DFT results

At the PBEsol on HSE06 geometries level, substitutional chromium (CrGe) in Ge (at the measured lattice, charge 0, spin 1, about Td symmetry, nucleus: Ge with 4 Ge at 2.45 Å, 7.97 Å from the atom with the most spin, mean of 12 alike) (remark: may be spin-contaminated; the isotropic part lacks core polarization) shows a ⁷³Ge isotropic HF parameter a of 0.67 MHz and an anisotropic ⁷³Ge hyperfine coupling constant b (A∥ = a + 2b) of 0.17 MHz.
According to HSE06 hybrid DFT, germanium replacing yttrium paired with germanium replacing yttrium (GeY–GeY) in cubic Y2O3 (charge +1, spin 1/2, on the Y site with 6 O at a mean 2.28 Å and the Y site with 6 O at a mean 2.28 Å, about C1 symmetry, nucleus: Ge with 4 O at 1.77 to 1.81 Å, part of the defect, 3.89 Å from the atom with the most spin) (remark: this charge is never the stable one; the isotropic part lacks core polarization) has a ⁷³Ge isotropic HF parameter a of -0.90 MHz and an anisotropic ⁷³Ge hyperfine coupling constant b (A∥ = a + 2b) of -0.07 MHz.
According to HSE06 hybrid DFT, substitutional magnesium paired with substitutional germanium (MgC–GeC) in diamond (C) (charge +1, spin 1/2, about Cs symmetry, nucleus: Ge with 4 C at 1.85 to 2.35 Å and 1 Mg at 2.25 Å, part of the defect, 2.45 Å from the atom with the most spin) (remark: the isotropic part lacks core polarization) has a ⁷³Ge isotropic HF parameter a of 23.4 MHz and an anisotropic ⁷³Ge hyperfine coupling constant b (A∥ = a + 2b) of 1.20 MHz.
According to HSE06 hybrid DFT, Se on Si's site in zinc-blende SiGe in F-43m (an ordered alloy, charge +1, spin 1/2, about Td symmetry, nucleus: Ge with 3 Si at 2.38 to 2.39 Å and 1 Se at 2.60 Å, with the most spin, mean of 4 alike) (remark: the isotropic part lacks core polarization) has a ⁷³Ge isotropic HF parameter a of -13.8 MHz and an anisotropic ⁷³Ge hyperfine coupling constant b (A∥ = a + 2b) of -6.32 MHz.
According to HSE06 hybrid DFT, Ni on Ge's site in rutile GeO2 in P42/mnm (charge -1, spin 1/2, about D2h symmetry, nucleus: Ge with 6 O at 1.87 to 1.94 Å, 3.4 Å from the atom with the most spin, mean of 4 alike) (remark: the isotropic part lacks core polarization) has a ⁷³Ge isotropic HF parameter a of -1.45 MHz and an anisotropic ⁷³Ge hyperfine coupling constant b (A∥ = a + 2b) of -0.06 MHz.